Computed values

HLE17 gives Ga2Se2S (space group Cm) (remark: doubtful) a hole effective mass (harmonic mean over directions) of 1.115 m_e.

vdW-DF2 gives Li4SrN2 (space group I41/amd) a hole effective mass (harmonic mean over directions) of 3.531 m_e.

PBEsol predicts that LiGaF4 (space group Cmmm) has a hole effective mass (harmonic mean over directions) of 3.151 m_e, a G_Hill of 34.69 GPa, an E_VRH of 87.07 GPa, a Poisson's ratio (Hill) of 0.255 and a longitudinal wave velocity of the polycrystalline aggregate of 5.148 km/s.

mTASK predicts that HgSnSrO2I2 (space group Cm) has a hole effective mass (harmonic mean over directions) of 0.969 m_e.

r2SCAN gives InNa3Cl6 (space group R-3) (remark: doubtful) a hole effective mass (harmonic mean over directions) of 4.570 m_e.

r2SCAN gives Rb4TeHI (space group I4mm) (remark: doubtful) a hole effective mass (harmonic mean over directions) of 1.340 m_e.

PBEsol gives Al2GaY3N6 (space group P3m1) (remark: doubtful) a hole effective mass (harmonic mean over directions) of 2.159 m_e.

LDA gives Al2S2Se (space group I41md) a hole effective mass (harmonic mean over directions) of 1.795 m_e.

WC gives Zn3HgTe2S2 (space group Cm) (remark: doubtful) a hole effective mass (harmonic mean over directions) of 0.225 m_e.

TASK gives YSc2GaN4 (space group Pmmm) a hole effective mass (harmonic mean over directions) of 0.416 m_e.

r2SCAN predicts that Rh4As4SeS3 (space group R3) has a hole effective mass (harmonic mean over directions) of 0.414 m_e, a maximum phonon frequency at Γ (simulation cell) of 371.9 1/cm and an alloy formation enthalpy from the P213 parent compounds RhAsS and RhAsSe of 9.314 meV per atom.

AM05 predicts that Ba6Se3Te2S (space group C2/m) has a hole effective mass (harmonic mean over directions) of 0.471 m_e.

PBEsol predicts that AlInSc3N5 (space group Imm2) has a hole effective mass (harmonic mean over directions) of 0.466 m_e.

HSE06 gives RhKSe2 (space group R-3m) (remark: doubtful) a hole effective mass (harmonic mean over directions) of 1.448 m_e.

r2SCAN+D3(BJ) predicts that InAgFr2Cl6 (space group Fm-3m) (remark: doubtful) has a hole effective mass (harmonic mean over directions) of 0.718 m_e.

r2SCAN+rVV10 predicts that CaB2S4 (space group Cccm) (remark: doubtful) has a hole effective mass (harmonic mean over directions) of 0.625 m_e.

LDA predicts that Cu2LiRbBr4 (space group I222) has a hole effective mass (harmonic mean over directions) of 1.438 m_e.

vdW-DF2 gives Sn2CdSrO6 (space group R3) (remark: doubtful) a hole effective mass (harmonic mean over directions) of 2.720 m_e.

r2SCAN+rVV10 predicts that Cu4Ca2SeS3 (space group Cm) has a hole effective mass (harmonic mean over directions) of 0.442 m_e and an alloy formation enthalpy from the P-3m1 parent compounds CaCu2S2 and CaCu2Se2 of 5.159 meV per atom.

HSE06 gives ZnSnF6 (space group P312) (remark: doubtful) a hole effective mass (harmonic mean over directions) of 2.630 m_e.

mTASK predicts that Rb2SCl6 (space group Fm-3m) has a hole effective mass (harmonic mean over directions) of 2.590 m_e.

TM predicts that Al2GaLu2N5 (space group I-4m2) has a hole effective mass (harmonic mean over directions) of 1.262 m_e.

PBEsol gives Li3Ti3Ir3Sn2Si (space group Imm2) (remark: doubtful) a hole effective mass (harmonic mean over directions) of 0.842 m_e.

r2SCAN+D3(BJ)-ATM predicts that ZnSc2O4 (space group R3m) has a hole effective mass (harmonic mean over directions) of 1.120 m_e.